Calculated properties

indium gallium sulfide InGaS3 [#161]; PET-MAD-S 1.6 (machine-learned potential); formation enthalpy -0.69 eV/atom
In3PAsSb [Cm]; optB86b-vdW (remark: doubtful: it includes the strain energy of another functional's geometry); formation enthalpy -0.12 eV/atom
CuNi3Sn2 [Immm]; PBEsol (remark: doubtful: it includes the strain energy of another functional's geometry); formation enthalpy -0.08 eV/atom
lithium germanide Li9Ge4 [#194]; r2SCAN (remark: doubtful: it includes the strain energy of another functional's geometry); formation enthalpy -0.37 eV/atom
Mo3 S4 Se3 Te1 W1 [#6]; rev-vdW-DF2; formation enthalpy -0.77 eV/atom
Br2 Nb1 S2 [#12]; PET-OMAD-S+D3(BJ) (machine-learned potential); formation enthalpy -1.11 eV/atom
Al4 Bi2 La1 O12 Sc1 [#111]; SevenNet-0+D3(BJ) (machine-learned potential); formation enthalpy -2.76 eV/atom
hafnium titanium vanadium oxide HfTi2VO8 [#8]; PBE; formation enthalpy -2.99 eV/atom